Computed values

DFT (LDA) run on CdHg2Te3 in Imm2, +2.4% biaxial strain in the (001) plane finished: ΔE vs. the undeformed cell = 4.669 meV/atom, mean in-plane normal stress in the tension-positive convention = 0.922 GPa
DFT-PBE run on In2Al2AsPSb2 in Pmm2, -4.5% uniaxial strain along [100] finished: ΔE vs. the undeformed cell = 13.53 meV/atom, stress along the uniaxial loading direction (positive for tension) = -3.402 GPa
r2SCAN+D3(BJ) run on Nb2Mo2S5Se3 in P3m1, +0.8% biaxial strain in the (0001) plane finished: ΔE vs. the undeformed cell = 1.707 meV/atom, mean in-plane normal stress in the tension-positive convention = 1.901 GPa
PBE+D3(BJ) run on Ru2Cl3Br3 in Pm, +0.5% biaxial strain in the (001) plane finished: ΔE vs. the undeformed cell = 0.320 meV/atom, mean in-plane normal stress in the tension-positive convention = 0.286 GPa
PET-MAD-S 1.6 (machine-learned potential) run on V in Im-3m, +1.5% biaxial strain in the (110) plane finished: ΔE vs. the undeformed cell = 1.710 meV/atom, mean in-plane normal stress in the tension-positive convention = 1.295 GPa
EAM (force field) run on TiTaCo8Cu2 in R3m, -3% uniaxial strain along [0001], other dimensions held finished: ΔE vs. the undeformed cell = 9.749 meV/atom, stress along the uniaxial loading direction (positive for tension) = -8.599 GPa
HSEsol run on Al12As9SbP2 in Pm, +2.4% biaxial strain in the (010) plane (remark: doubtful: it includes the strain energy of another functional's geometry) finished: ΔE vs. the undeformed cell = 31.40 meV/atom
PET-MAD-S 1.6 (machine-learned potential) run on Ta3Ru2 in P4/mmm, +1% biaxial strain in the (100) plane finished: ΔE vs. the undeformed cell = 1.881 meV/atom, mean in-plane normal stress in the tension-positive convention = 1.835 GPa
AM05 run on TlGaPAs in Pmm2, +1.5% biaxial strain in the (001) plane finished: ΔE vs. the undeformed cell = 3.061 meV/atom, mean in-plane normal stress in the tension-positive convention = 1.259 GPa
MACE-MPA-0+D3(BJ) (machine-learned potential) run on SbAsP2 in P1, +4.5% shear strain between [010] and [100] finished: ΔE vs. the undeformed cell = 7.054 meV/atom, shear stress σs = 2.324 GPa
DFT (r2SCAN) run on ZnSnO3 in P2/c, -1% biaxial strain in the (001) plane finished: ΔE vs. the undeformed cell = 1.812 meV/atom, mean in-plane normal stress in the tension-positive convention = -2.645 GPa
DFT-PBE run on RbRu2Ge2 in Fddd, +1% biaxial strain in the (100) plane finished: ΔE vs. the undeformed cell = 1.496 meV/atom, mean in-plane normal stress in the tension-positive convention = 1.127 GPa